First-principles data

- Ti2PtNi in P21/m: PBEsol N(E) within ~0.2 eV of EF 0.920 states/eV per atom
- Sc4InSnC2 in P-6m2, hexagonal: r2SCAN N(E) within ~0.2 eV of EF 0.308 states/eV per atom, arithmetic mean of the Voigt and Reuss shear moduli 63.83 GPa, aggregate Young's modulus Y (VRH) 156.6 GPa, elastic stiffness c11 190.5 GPa, elastic stiffness c12 65.27 GPa, elastic stiffness c13 37.42 GPa
- Pd2B in Pnnm, orthorhombic, under biaxial strain of +2.25% in the (001) plane, other dimensions fixed: PBEsol N(E) within ~0.2 eV of EF 0.287 states/eV per atom, energy relative to the unstrained structure 16.43 meV atom⁻¹, average of the two in-plane principal stresses (tension taken as positive) 8.798 GPa
- Mn4FePtNi4 in P4/m: HSE06 (remark: doubtful: it relaxed to a cell whose proportions differ from the given one's by over 8%) N(E) within ~0.2 eV of EF 0.190 states/eV per atom, spin polarisation of the electronic states near the Fermi level 15.83 %, maximum local spin moment 4.263 μ_B